DFT results

CHOH* on CH-precovered Ir(111), 7.8 CH nm⁻², supercell area of 1.03 nm² by rev-vdW-DF2 → net Bader charge on the adsorbate 0.08 e, work function change on adsorption -0.05 eV, highest harmonic wavenumber of the adsorbate 3014 cm-1